DFT (PBEsol) run on AgC2N3 (space group Pnma) finished: calculated largest eigenvalue gap in the neighborhood of the Fermi level = 3.294 eV, calculated energy of the lowest unoccupied state relative to the highest occupied state = 3.294 eV